PET-OMat-S (machine-learned potential) gives tetragonal ordered ZnTe0.5S0.5 [P-4m2, No. 115] (remark: without LO-TO splitting) a top optical phonon of 247 cm-1. MEAM (force field) predicts that MnFe2Ni9 [P-3m1] (remark: without LO-TO splitting) has a top optical phonon of 309 cm-1. MACE-MPA-0 (machine-learned potential) gives rhombohedral ordered NaCl0.5I0.5 [R-3m, No. 166] (remark: without LO-TO splitting) a top optical phonon of 188 cm-1. Tersoff (force field) gives cubic ordered Ge0.125Si0.875 [P-43m, No. 215] (-3.6% biaxial strain in the (001) plane, other dimensions held) (remark: without LO-TO splitting) a top optical phonon of 582 cm-1.